Simulation summary

PET-OMAD-S (machine-learned potential) gives trigonal Al2Ru [No. 164] (cell parameters taken from Al2Cu) a minimum optical phonon frequency ω_min at the Γ point (imaginary modes negative) of 164.5 cm^-1.
DFT-r2SCAN predicts that tetragonal BaAl2SnO6 [No. 121] has a cell parameter a of 5.406 Å, a length of lattice vector c of 7.485 Å, a calculated density of 6.164 g/cm3 and a mean nearest-neighbor separation of 2.019 Å.
HSE06@PBE predicts that tetragonal Cs4NaLiSb2Cl12 [No. 139] (-3% [001] uniaxial strain) has a computed energy gap of 1.8 eV.
HSE06@PBE predicts that LaLuO3 [P3m1] (-2% biaxial strain in the (0001) plane) has a computed energy gap of 6.0 eV. Experiment gives unstrained LaLuO3 (perovskite, Pnma) an optical gap of 5.6 eV.